DFT results

Q: What does HSE06-D3(BJ) on r²SCAN+rVV10 geometries give for a ZrSSe (Se-Zr-S from the bottom) on SnS2 bilayer in AbC CbA stacking (site order bottom to top, uppercase = anion, coherently strained layers) (remark: not checked against measurements; sensitive to the layer spacing, which this method didn't relax)?
A: The energy referenced to the AbC AcB stacking order is 106.42 meV per unit cell.

Q: What does r2SCAN give for one He atom captured by the Si monovacancy in iridium monosilicide (Pnma, #62) (6 Ir and 2 Si around He, counting the energy to form the vacancy, He dissolved from its own gas, removed Si placed in a pure Si reservoir) (remark: not checked against measurements)?
A: The heat of solution without zero-point correction is 5.03 eV and the dissolution energy including zero-point vibrational energy is 5.10 eV.

Task: estimate the HSE06 result for the F_{O}-F_{O} complex in m-zirconium oxide (charge +1, spin 1/2, on the O site with 3 Zr at a mean 2.09 Å and the O site with 3 Zr at a mean 2.09 Å, about C1 symmetry, nucleus: Zr with 7 O at 2.05 to 2.25 Å, 3.34 Å from the atom with the most spin) (remark: hardly checked against measurements for such a metal; much of the isotropic part may be the PAW potential's error; the isotropic part is numerically unsure by about 3 MHz; the orbital term is left out, and may be large; the isotropic part lacks core polarization).
Answer: A(⁹¹Zr) principal value (smallest in magnitude) -5.47 MHz, A(⁹¹Zr) principal value (middle in magnitude) -8.08 MHz and A(⁹¹Zr) principal value (largest in magnitude) -8.27 MHz

Task: estimate the ωB97M-V/SMD//B3LYP-D4 result for Al–P bond cleavage in Al(OH)2(H2O)-PH2 (a cluster model of AlP) by HF in aqueous solution (3 extra explicit H2O, [etchant] = 1 M, incoming ligand coordinates to the metal first) (remark: this method missed its lab check; includes the metal's uptake of water; the metal may hold too few waters).
Answer: G(reactant complex) − G(separated reactants) at 25 °C -14.3 kJ/mol, free energy of TS1 with respect to the isolated reactants at 25 °C (Al–F formation with 3 H transfers) 18.7 kJ/mol, G_rel of the 1st intermediate (intact bond, new metal-bound group other than H2O, T = 25 °C, referenced to separated reactants) -49.8 kJ/mol, TS2 free energy referenced to the free reactants (H-transfer step, T = 25 °C) -4.0 kJ/mol, relative Gibbs energy ΔG of INT2 (bond uncleaved, incoming non-water group bound to the metal, 25 °C, separated reactants as zero) -100.6 kJ/mol and Gibbs free energy of the product complex relative to the separated reactants at 25 °C -123.6 kJ/mol